Calculated properties

YRh2Si2 in I4/mmm, no. 139, r2SCAN-optimized geometry / r2SCAN + SOC + Boltzmann transport with a constant mean free path (remark: not checked against measurements) / transverse orbital magnetoresistance Δρ/ρ at Bλ = 100 T nm (averaged over three axes): 0.84 % / transverse orbital magnetoresistance Δρ/ρ at Bλ = 1000 T nm (averaged over three axes): 21 % / longitudinal orbital MR (three-axis average, field × mean free path = 100 T nm): 0.40 % / longitudinal orbital MR (three-axis average, field × mean free path = 1000 T nm): 12 %
the gas-phase reaction WF6 + Si(OH)(OSiH3)3 → W(OSi(OSiH3)3)F5 + HF, second reactant: a molecular model of a lone silanol; surface modeled: silica / ωB97X-D3(BJ) / length of the reacting W–F bond in the first reactant: 1.84 Å / Mayer bond order of the reacting W-F bond in the first reactant: 1.09 / Hirshfeld charge of W in the first reactant: 0.99 e / reacting H-O bond distance in reactant 2: 0.96 Å / second-reactant Mayer bond order for the H–O bond that undergoes reaction: 0.93
Ta in P42/mnm, no. 136, Si_{i} diffusion / r2SCAN / net atomic charge of Si from Bader analysis, lowest-energy state: -1.39 e / magnetic moment of Si in the lowest-energy state: 0.0 μ_B / relaxation volume Ω_rel of the lowest-energy state: 15.2 Å^3 / nearest silicon-tantalum separation in the lowest-energy state: 2.49 Å
F at the Σ7 (21-30)[0001] symmetric tilt grain boundary in hcp Ru, 1.64 solute atoms per nm² / PBEsol (remark: the same calculation in r2SCAN missed its lab check) / ΔE_seg of the lowest-energy segregation site vs. the most stable bulk Ru site (negative = favourable): -2.23 eV
Pb_S defect in a free-standing 2H-MoS2 monolayer / r2SCAN+rVV10 + SOC (remark: such values missed their lab check) / (−/0) thermodynamic transition level above the valence band edge: 1.37 eV / (−/0) thermodynamic transition level below the conduction band edge: 0.36 eV / ε(0/-1) − E_vac: -4.75 eV / (2−/−) thermodynamic transition level above the valence band edge: 2.36 eV / (2−/−) thermodynamic transition level below the conduction band edge: -0.63 eV / ε(-1/-2) − E_vac: -3.76 eV
added oxygen atom in amorphous Ta4N5, 1 cell, minimum-energy site, neighbor distances d(Ta) = 1.96, 2.12, 2.14 Å, excl. ZPE / r2SCAN (remark: not checked against measurements; a most stable site has a host atom moved to another place, and a lower one may have been missed; a learned potential made the glass) / energy of solution per solute atom at the most favorable site with respect to gas-phase triplet O2: -4.38 eV
amorphous Ga-Zn-O with Ga:Zn = 1:5, O atom (bonded to 4 Zn; 2.87 Å from the defect) at an O vacancy (charge 0; the missing O was bonded to 4 Zn; nearest metals Zn at 1.5 Å, Zn at 1.7 Å, Zn at 2.0 Å, Zn at 2.1 Å and Zn at 2.8 Å) / r2SCAN (remark: such values missed their lab check; a learned potential made the glass) / electric quadrupole coupling constant C_Q of the O-17 nucleus: 1.76 MHz / quadrupole asymmetry parameter η: 0.84
monoclinic ZrO2 in P21/c, Re on Zr's site, net spin 2 μB at charge -1 and 1 μB at charge -2, in a metastable form at charge -2 / DD-r2SCAN (remark: one charge is never the lowest (negative U)) / (2−/−) thermodynamic transition level above the valence band edge: 5.62 eV / (2−/−) thermodynamic transition level below the conduction band edge: 0.39 eV